Thermal expansion at 300 K: theory against experiment

cubic VC: calculated: r2SCAN meta-GGA 6.695 10⁻⁶/K; PET-OMAD-S (machine-learned potential) 7.523 10⁻⁶/K; DFT (PBEsol) 6.244 10⁻⁶/K | lab: 7.2 10⁻⁶/K (290 to 463 K); 7.3 10⁻⁶/K (NaCl type); 7.16 10⁻⁶/K
B3 BeTe: calculated: DFT-LDA 6.968 10⁻⁶/K; PET-OMAD-S (machine-learned potential) 6.991 10⁻⁶/K; DFT (PBE) 7.961 10⁻⁶/K; r2SCAN meta-GGA 8.4 10⁻⁶/K; DFT (PBEsol) 7.332 10⁻⁶/K | lab: 7.66 10⁻⁶/K (zinc blende, 300 K)
C49 HfSi2: calculated: PET-OMAD-S (machine-learned potential) 8.764 10⁻⁶/K; r2SCAN meta-GGA 8.7 10⁻⁶/K; DFT (PBEsol) 8.274 10⁻⁶/K | lab: 8.6 10⁻⁶/K (298 K)
Lu (P63/mmc): calculated: DFT (PBEsol) 8.667 10⁻⁶/K; PET-OMAD-S (machine-learned potential) 9.968 10⁻⁶/K | lab: 9.9 10⁻⁶/K (hcp, 297 K, polycrystal average); 10 10⁻⁶/K (293 K)